Simulation summary

Task: estimate the PBEsol on r²SCAN+rVV10 geometries result for a substrate-free HfO2 film 8 cation layers thick, cut parallel to the (110) plane of the monoclinic P21/c crystal (with 2 × (O replaced by 2 F) on each face per 38 Å² cell) (remark: not checked against measurements).
Answer: surface energy (mean of both faces, relative to the crystal and free HF and H2O at 0 K) -0.3 J/m2, energy relative to the bulk monoclinic (P21/c) phase and free HF and H2O at 0 K -79.7 meV per cation, energy change from the bare film (per O replaced by 2 F, taking up HF and giving off H2O, negative if favorable) -2.127 eV and magnitude of the difference between its faces' vacuum levels 0.00 eV

Task: estimate the LAK on r²SCAN geometries result for an O atom (bonded to 2 In, 1 Ga and 1 Zn; 3.72 Å from the defect) at an O vacancy (charge +2; the missing O was bonded to 1 In and 3 Zn; nearest metals Zn at 2.2 Å, In at 2.2 Å, Zn at 2.4 Å, Zn at 2.5 Å and Zn at 3.3 Å) in non-crystalline InGaZnO4 (remark: such values missed their lab check; a learned potential made the glass).
Answer: quadrupole coupling C_Q of ¹⁷O 2.93 MHz

Task: estimate the r²SCAN + a Boltzmann size-effect model result for LiPd2Sn (Fm-3m) ((110) top surface, current along [1-10], single crystal with fully diffuse surfaces) (remark: not checked against measurements; its bulk resistivity comes from a calculation that missed its lab check; the phonons aren't converged; the lattice has imaginary phonons at 295 K in one or more functionals).
Answer: square-wire resistivity at 295 K (5 nm wide) 27.0 μΩ cm, square-wire resistivity at 295 K (10 nm wide) 18.1 μΩ cm and square-wire resistivity at 295 K (20 nm wide) 13.5 μΩ cm

Task: estimate the ωB97M-V/SMD//B3LYP-D4 with 12 explicit outer waters result for the water-solvated [Ru(C6H5O7)(H2O)3] complex (octahedral, doublet, ligand bound by 1 alcohol O and 2 carboxyl O, protonated at carboxyl O; ligand, in any protonation state: citrate).
Answer: total intrinsic atomic orbital charge on the outer waters 0.28 e

Q: What does DFT (PBEsol) give for t-phase Hf0.5Zr0.5O2 (space group P42/nmc) with 3.12 cation% Al and 3.12 cation% Ta (stress-free, one quasi-random Hf15Zr15AlTaO64 cell) (remark: not checked against measurements; the cell is held, and may deform if free)?
A: The mean optical permittivity is 5.34.

Task: estimate the harmonic transition-state theory on RPBE//rev-vdW-DF2 result for the transfer of N(CH3)2 from adsorbed Al(N(CH3)2)F to the Al-terminated γ-TiAl(110) surface to leave adsorbed AlF.
Answer: log10 of the forward rate constant in s⁻¹ (200 °C) 4.6, log10 of the forward rate constant in s⁻¹ (300 °C) 6.1, log10 of the forward rate constant in s⁻¹ (400 °C) 7.2 and log10 of the backward rate constant in s⁻¹ (300 °C, per site at unit coverages) 9.7

Q: What does optB88-vdW//rev-vdW-DF2 give for an adsorbed layer of N,N'-dimethylacetamidinate (Me-amd) ligands on cobalt (0001) (0.85 nm² cell, Me-amd: N,N'-dimethylacetamidinate) (remark: not checked against measurements)?
A: The mean formation energy per adsorbate (1.2 per nm², against CH4(g), NH3(g) and H2(g)) is 3.04 eV, the mean formation energy per adsorbate (2.4 per nm², against CH4(g), NH3(g) and H2(g)) is 3.08 eV and the mean formation energy per adsorbate (3.5 per nm², against CH4(g), NH3(g) and H2(g)) is 3.32 eV.

Task: estimate the rev-vdW-DF2 result for SiF2N(CH3)2* dissociation to N(CH3)2* and SiF2* on the silicon-terminated (021) surface of C49-phase TiSi2 (a < c < b setting) (remark: this method missed its lab check).
Answer: activation barrier from the adsorbed reactant 0.75 eV